## V<sub>3</sub>N<sub>2</sub> (#167)
DFT-PBEsol results
formation enthalpy: -1.19 eV atom⁻¹

## Ca2RhAl (R3m)
PET-OMAD-S (machine-learned potential) results
formation enthalpy: -0.46 eV atom⁻¹

## ScNi<sub>2</sub>Pt<sub>2</sub>Au (#44)
DFT-PBEsol results
formation enthalpy: -0.56 eV atom⁻¹

## La<sub>2</sub>Lu<sub>2</sub>Co<sub>2</sub>Sn<sub>5</sub> (#8)
DFT-PBEsol results
formation enthalpy: -0.59 eV atom⁻¹

## Y<sub>3</sub>PtZn<sub>3</sub>Si<sub>2</sub> (#189)
DFT (LDA) results
remark: doubtful: it includes the strain energy of another functional's geometry
formation enthalpy: -0.80 eV atom⁻¹

## Sr<sub>2</sub>SnO<sub>4</sub> (strontium orthostannate) (#138)
AM05 results
remark: doubtful: it includes the strain energy of another functional's geometry
formation enthalpy: -2.53 eV atom⁻¹

## RhAl<sub>8</sub> (#139)
hybrid DFT (HSE06) results
remark: doubtful: it includes the strain energy of another functional's geometry
formation enthalpy: -0.26 eV atom⁻¹

## Fr<sub>3</sub>As (#194)
DFT (r2SCAN) results
formation enthalpy: -0.34 eV atom⁻¹

## HgZn4Te5 (Imm2)
r2SCAN+rVV10 results
formation enthalpy: -0.45 eV atom⁻¹

## Pd2In3Pb (Fmm2)
DFT-PBEsol results
formation enthalpy: -0.36 eV atom⁻¹

## CaH<sub>4</sub>O<sub>2</sub>Cl<sub>2</sub> (#12)
WC results
formation enthalpy: -1.55 eV atom⁻¹
measured: CaH4O2Cl2 (Pbcn): formation enthalpy = -335.5 kcal/mol (single crystal, 298 K)

## In4GaAsSb4 (R3m)
DFT (r2SCAN) results
formation enthalpy: -0.25 eV atom⁻¹

## Al<sub>5</sub>As<sub>3</sub>Sb<sub>2</sub> (#8)
PET-OMat-S+D3(BJ) (machine-learned potential) results
formation enthalpy: -0.25 eV atom⁻¹

## NbV<sub>2</sub>Ru<sub>6</sub>Zn<sub>3</sub> (#71)
DFT-PBEsol results
formation enthalpy: -0.21 eV atom⁻¹

## CaAg2TeSe4 (Imma)
PET-OMAD-S (machine-learned potential) results
formation enthalpy: -0.48 eV atom⁻¹

## W3Mo2S6Se4 (Cm)
rev-vdW-DF2 results
remark: doubtful: it includes the strain energy of another functional's geometry
formation enthalpy: -0.84 eV atom⁻¹

## M-type gadolinium tantalate (#15)
DFT-PBEsol results
formation enthalpy: -3.30 eV atom⁻¹

## rock-salt yttrium monosulfide (#225)
mBEEF results
remark: doubtful: it includes the strain energy of another functional's geometry
formation enthalpy: -2.16 eV atom⁻¹

## K<sub>2</sub>CdGeSe<sub>3</sub>S (#8)
PET-OMat-S (machine-learned potential) results
formation enthalpy: -0.82 eV atom⁻¹

## Pd<sub>3</sub>PtCu<sub>4</sub> (#229)
DFT (r2SCAN) results
formation enthalpy: -0.14 eV atom⁻¹

## NbSn<sub>2</sub>Te<sub>3</sub>SSe<sub>2</sub> (#8)
MACE-MPA-0 (machine-learned potential) results
remark: doubtful: it includes the strain energy of another functional's geometry
formation enthalpy: -0.36 eV atom⁻¹

## Ba<sub>5</sub>Se<sub>4</sub>Te (#87)
PET-OMAD-S (machine-learned potential) results
formation enthalpy: -1.96 eV atom⁻¹

## CuAlSTe (#9)
hybrid DFT (HSE06) results
formation enthalpy: -0.70 eV atom⁻¹

## Bi<sub>2</sub>Sb<sub>4</sub>STe<sub>8</sub> (#8)
rVV10 results
formation enthalpy: -0.18 eV atom⁻¹